Calculated properties

Compound, Symmetry, Method, Share of the lattice thermal conductivity that is tunnelling between modes at 300 K by the Boltzmann equation in r2SCAN [%], Ratio of the best direction's lattice thermal conductivity to the worst's at 300 K by the Boltzmann equation in r2SCAN, Lattice thermal conductivity in its worst direction at 300 K by the Boltzmann equation in r2SCAN [W/(m K)], "Mean width of the phonons, as a share of their frequency, in r2SCAN at 300 K [%]", Mean lattice thermal conductivity in r2SCAN at 300 K [W/(m K)]
orthorhombic Mg5VN5, "Pbcm, orthorhombic", Boltzmann equation in r2SCAN, 19.73, 1.37, 4.23, 1.9, 5.07